Computed values

ScAlN2 in P3m1, Se substituting for N (site 2 of 6), 1 in 18 by rSCAN => total spin moment per cell 1 Bohr magnetons, highest spin magnetic moment among all atomic sites 0.134 Bohr magnetons